At the r²SCAN+U level, CaPuGe₂O₇ (space group C2) shows a volume per atom of 14.5 A^3/atom.
According to HSE06, Sr₃LaMn₄O₁₀ (space group Pm) has a calculated band-gap energy of 0.00 eV.